Simulation summary

one-shot HSE06 on r²SCAN+rVV10 orbitals and geometries run on a free-standing (011) film of 6 cation layers cut from polar orthorhombic (Pca21) Hf0.5Zr0.5O2, polar axis c, Hf and Zr in alternate planes, with 1 × (F⁻ added on the positive face and O replaced by F on the negative face) per 37 Å² cell (remark: not checked against measurements; the bare film is only metastable) finished: ΔE_rxn per surface charge pair for bare slab + HF → modified slab + H2O = -4.011 eV, ionisation energy change ΔIE from the bare film (bulk band-edge reference, two-face average) = 0.70 eV
G0W0@r²SCAN + r²SCAN relaxation energies run on hafnon (HfSiO4), tantalum on the silicon site (remark: spin-orbit coupling matters here, and is left out; less sure for a partly filled d or f shell; an unsure finite-size correction; the carriers may be the host's own; a charge may not be stable; the host's gap may be too narrow; not converged with the cell's size; not checked against measurements) finished: transition level (4−/5−) above Ev = 7.52 eV
optB86b-vdW on r²SCAN geometries run on RuAl (Pm-3m, no. 221), scandium on the ruthenium site (remark: not checked against measurements) finished: defect formation energy of dissolved Sc, chemical potentials fixed by bulk Sc and bulk Ru = 0.24 eV
RPBE at r²SCAN's lattice run on zinc-blende InP, silicon on the indium site neighboring a phosphorus vacancy, charge 0, Cs symmetry finished: Si–P separation averaged over 3 neighbours of the defect's silicon atom (64-site supercell, single-k-point sampling) = 2.363 Å
rev-vdW-DF2 run on clean iridium (111) surface, ordered monolayer of the thiol C6H6S (R-SH → RS* + ½ H2, R = phenyl) (remark: not checked against measurements; a thicker slab probably binds a little more strongly; a small difference, which magnifies errors) finished: incremental reaction energy per added molecule (3.93 → 4.49 nm⁻², negative if exothermic) = -0.3 eV, incremental reaction energy per added molecule (4.49 → 5.24 nm⁻², negative if exothermic) = -0.7 eV
binary-encounter-Bethe (BEB) theory on G0W0 levels//ωB97X-D3(BJ) run on gaseous SiCl(NH2), name: amidochlorosilicon (remark: this method missed its lab check) finished: maximum total electron ionization cross section σ_max = 9.73 Å²
HSE06 on r²SCAN geometries run on amorphous InGaZnO_x (In/Ga/Zn molar ratio 1/3/2), O atom (bonded to 2 In and 2 Ga; 3.18 Å from the defect) at an O vacancy holding one H (charge +1; as H on metal; the missing O was bonded to 2 Ga and 1 Zn; nearest metals Ga at 1.8 Å, Ga at 1.9 Å, Zn at 2.2 Å, Ga at 2.9 Å and Zn at 3.4 Å) (remark: such values missed their lab check; a learned potential made the glass) finished: oxygen-17 quadrupolar coupling C_Q = -3.53 MHz
RPBE run on Pt diffusion along the coincidence interface of Cu(111) with bcc Ta(110), matched at 14:10 surface cells, rotated by 10.2°, Ta strained by 3.1% and -2.7% (remark: the same calculation in r2SCAN missed its lab check; an idealized interface) finished: relative energy of substitutional Pt, referenced to the most stable Pt state there = 0.00 eV, relative energy of the substitutional Pt–vacancy pair on Cu sites, referenced to the most stable Pt state there = 0.55 eV
hybrid DFT (HSE06) run on ferroelectric orthorhombic HfO2, tungsten on the hafnium site, charge -2, spin 1, about C1 symmetry, nucleus: Hf with 7 O at 2.05 to 2.24 Å, 3.39 Å from the atom with the most spin (remark: this charge is never the stable one; the electron may be partly the host's own) finished: spin density integrated over the atom's Voronoi cell = 0.006 electrons, s contribution to the site's PAW-sphere spin magnetisation = 0.001 electrons, atomic d spin population ρd (PAW sphere) = 0.005 electrons
LAK on r²SCAN geometries run on amorphous InGaZnO_x (In/Ga/Zn molar ratio 1/4/1), In atom (bonded to 5 O; to 6 O without the defect; 2.36 Å from the defect) at an O vacancy (charge +2; the missing O was bonded to 1 In, 2 Ga and 1 Zn; nearest metals In at 2.4 Å, Ga at 2.5 Å, Zn at 2.7 Å, Ga at 2.8 Å and Zn at 3.2 Å) (remark: such values missed their lab check, which had only other elements; a learned potential made the glass; includes a lasting rearrangement of the glass) finished: QCC C_Q for In-115 = -362 MHz
G0W0@ωB97X-D3(BJ)//ωB97X-D3(BJ) run on gaseous SiF3(OiPr), name: trifluoro(isopropoxy)silane finished: negative of the energy of occupied level 7 relative to vacuum, counted from the highest, degenerate levels grouped = 15.6 eV, negative of the energy of occupied level 8 relative to vacuum, counted from the highest, degenerate levels grouped = 15.6 eV, negative of the energy of occupied level 9 relative to vacuum, counted from the highest, degenerate levels grouped = 16.0 eV, negative of the energy of occupied level 10 relative to vacuum, counted from the highest, degenerate levels grouped = 16.2 eV, negative of the energy of occupied level 11 relative to vacuum, counted from the highest, degenerate levels grouped = 16.6 eV, negative of the energy of occupied level 12 relative to vacuum, counted from the highest, degenerate levels grouped = 16.8 eV
r²SCAN+rVV10 run on a-Hf2Si2O5N2, reaction Si-N + H2 → Si-H + H-N of one molecule with one Si-N bond, at one 1.68 Å bond picked as typical, with the attacked Si bonded to 2 O and 2 N, and the leaving N to 2 Si and 1 Hf at angles of 126° and 134° to the bond (remark: a learned potential made the glass; the attacked bond doesn't fully break; a higher saddle may lie on the way) finished: zero-point correction to ETS, with the free gas and the empty glass as reference = 0.15 eV